Simulation summary

## Zr-substituted Hf site at the (100) twin boundary of monoclinic-phase HfO$_2$, charge 0, GB area of 1.10 nm² per solute atom
HSE06 results
remark: not checked against measurements
lowest segregation energy, referenced to a substitutional site in bulk HfO$_2$ (negative values favour segregation): 0.00 eV